Simulation summary

monoclinic Lu2O3 (C2/m)
functional: G0W0 from r²SCAN
calculated excess of the least direct gap over the band gap by G0W0, before the exciton: 0.00 eV